| Crystal | Symmetry | Case | Method | Remark | Result |
|---|---|---|---|---|---|
| rhombohedral ordered Sn0.5Ge0.5Te | #160 | hole carriers | HSE06 with spin–orbit coupling | - | thermopower at 600 K for a doping level of 1e+18 cm⁻³ -80 μV K⁻¹; thermopower at 600 K for a doping level of 1e+19 cm⁻³ -25 μV K⁻¹; thermopower at 600 K for a doping level of 1e+20 cm⁻³ 99 μV K⁻¹ |
| tetragonal NdTeCl | #129 | hole carriers | r²SCAN with spin–orbit coupling | The undoped crystal's own electrons and holes change the coefficient by 10 μV/K or more up to 10¹⁸ per cm³ at 600 K and up to 10¹⁹ at 900 K, and the second set's often at heavier doping and lower temperature too. Those values hang on the gap, and on giving electrons and holes the same relaxation time. r2SCAN usually makes a gap too narrow. In the DFT code and without spin-orbit coupling, HSE06 gives these bands a gap of 1.00 eV | (PF/τ)_max (300 K) 3.9 ×10¹⁰ W/(m K² s); (PF/τ)_max (600 K) 12 ×10¹⁰ W/(m K² s); (PF/τ)_max (900 K) 20 ×10¹⁰ W/(m K² s) |